- orthorhombic Al$_{3}$P$_{2}$As (Pmn2$_{1}$): DFT (PBE) lattice constant a 3.946 Å, lattice constant b 11.85 Å, lattice constant c 5.571 Å, density 2.777 g/cm³, mean distance to the nearest neighbour 2.397 Å
- tetragonal Al$_{2}$TiLa$_{3}$O$_{9}$ (P4/mmm), +3% (001) biaxial strain, out-of-plane dimension fixed: DFT (PBE) magnetic moment 0.04 μB/atom